| Crystal | Space group | Case | Method | Remark | Result | observed |
|---|---|---|---|---|---|---|
| molybdenum(IV) telluride (MoTe₂) | - | 2D form, strained +3% along both in-plane axes | r2SCAN | doubtful | density of states within about 0.2 eV of the Fermi level 0.169 states/eV per atom | - |
| trigonal intermetallic GaAlBi₂ | No. 156 | -4.5% [0001] uniaxial strain | PBEsol | - | density of states within about 0.2 eV of the Fermi level 0.069 states/eV per atom; energy relative to the unstrained cell 16.16 meV/atom; uniaxial stress, positive in tension -3.609 GPa | - |
| hcp Sc | P63/mmc | - | vdW-DF2 | - | density of states within about 0.2 eV of the Fermi level 2.087 states/eV per atom | - |
| monoclinic LaAu₃SiAl | No. 10 | under uniaxial strain of -4.5% in the [100] direction, other dimensions fixed | PBEsol | - | density of states within about 0.2 eV of the Fermi level 0.341 states/eV per atom; energy relative to the unstrained cell 25.17 meV/atom; uniaxial stress, positive in tension -10.03 GPa | - |
| rhombohedral Hf₂TiNbN₄ (hafnium titanium niobium nitride) | No. 160 | (0001) biaxial strain, ε = +2% | PBEsol | - | density of states within about 0.2 eV of the Fermi level 0.404 states/eV per atom; mean in-plane stress, positive in tension 8.288 GPa | - |
| monoclinic HfWTi₂Si₄ (hafnium tungsten titanium silicide) | No. 6 | - | PBE | - | density of states within about 0.2 eV of the Fermi level 0.541 states/eV per atom | - |
| Zr2TaNbSi4 | P2/m | +2% biaxial strain in the (100) plane, other dimensions held | optB88-vdW | - | density of states within about 0.2 eV of the Fermi level 0.617 states/eV per atom | - |
| antiperovskite MgCo3C | Pm-3m | - | PBE | - | density of states within about 0.2 eV of the Fermi level 0.664 states/eV per atom; spin polarisation near the Fermi level -54.38 %; largest spin moment on one atom 0.383 μB | - |
| orthorhombic SnSi₂ (tin silicide) | No. 74 | under 3 GPa pressure | rSCAN | - | density of states within about 0.2 eV of the Fermi level 0.115 states/eV per atom | - |
| Ga3Ge2 | P4/mbm | - | PBE | doubtful | density of states within about 0.2 eV of the Fermi level 0.391 states/eV per atom | - |
| SrCaRu2O6 | I-42m | - | PBE | - | density of states within about 0.2 eV of the Fermi level 0.461 states/eV per atom; spin polarisation near the Fermi level -45.58 %; largest spin moment on one atom 1.333 μB | - |
| L12 Ni₃Fe | No. 221 | -0.5% [001] uniaxial strain | PBE | - | density of states within about 0.2 eV of the Fermi level 0.722 states/eV per atom; spin polarisation near the Fermi level -57.63 %; largest spin moment on one atom 2.814 μB | unstrained Ni3Fe (Cu3Au type, Pm-3m): ordered moment 2.97 μB (for Fe, ordered, neutron diffraction) |
| cubic intermetallic IrCo₃ | No. 221 | keeping the TiCo₃ lattice | PBE | - | density of states within about 0.2 eV of the Fermi level 1.542 states/eV per atom; mean Fermi velocity 2.715 10⁵ m/s; spin polarisation near the Fermi level -25.08 %; largest spin moment on one atom 1.496 μB | - |
| cubic intermetallic AgCuCoSn | No. 216 | keeping the AgCuAuSn lattice | LDA | - | density of states within about 0.2 eV of the Fermi level 0.812 states/eV per atom; mean Fermi velocity 3.911 10⁵ m/s; spin polarisation near the Fermi level -36.79 %; largest spin moment on one atom 0.759 μB | - |
| tetragonal InAuO (indium gold oxide) | No. 123 | - | r2SCAN+rVV10 | doubtful: it relaxed to a cell whose proportions differ from the given one's by over 8% | density of states within about 0.2 eV of the Fermi level 0.270 states/eV per atom; mean Fermi velocity 5.785 10⁵ m/s; elastic constant C11 72.20 GPa; elastic constant C12 92.65 GPa; elastic constant C13 95.38 GPa; elastic constant C33 154.6 GPa | - |
| orthorhombic LaRe₂SiC | No. 63 | - | r2SCAN+rVV10 | - | density of states within about 0.2 eV of the Fermi level 0.470 states/eV per atom | - |
| bcc wolfram | - | - | PBE | - | density of states within about 0.2 eV of the Fermi level 0.452 states/eV per atom; mean Fermi velocity 8.114 10⁵ m/s; shear modulus (Hill average) 147.4 GPa; Young's modulus (Hill average) 380.6 GPa; elastic constant C11 512.8 GPa; elastic constant C12 199.7 GPa | shear modulus 160 GPa (298 K, annealed), Young's modulus 410 GPa (wire), C11 517 GPa (single crystal, 298 K), C12 205 GPa (single crystal, 293 K) |
| orthorhombic intermetallic NbMo | No. 65 | - | LDA | - | density of states within about 0.2 eV of the Fermi level 0.588 states/eV per atom; mean Fermi velocity 8.177 10⁵ m/s | - |
| Zr2TiMoN4 | I-4m2 | +2% biaxial strain in the (001) plane | PBEsol | - | density of states within about 0.2 eV of the Fermi level 0.563 states/eV per atom; energy relative to the unstrained cell 17.05 meV/atom; mean in-plane stress, positive in tension 12.09 GPa | - |
| tetragonal intermetallic RuPt₂Ni | No. 123 | - | SCAN | - | density of states within about 0.2 eV of the Fermi level 1.359 states/eV per atom | - |
| monoclinic intermetallic Zr₂Nb₂WRe | No. 12 | - | WC | - | density of states within about 0.2 eV of the Fermi level 0.627 states/eV per atom | - |
| trigonal Zn₂AsI | No. 156 | - | PW91 | - | density of states within about 0.2 eV of the Fermi level 0.139 states/eV per atom | - |
| hexagonal intermetallic AuIn₃ | No. 194 | - | LDA (VWN) | - | density of states within about 0.2 eV of the Fermi level 0.412 states/eV per atom | - |
| Ti2Nb2CN3 | Pmmm | +1% biaxial strain in the (100) plane | PBEsol | doubtful: the k-mesh, or the interpolation on it, may be too coarse | density of states within about 0.2 eV of the Fermi level 0.399 states/eV per atom | - |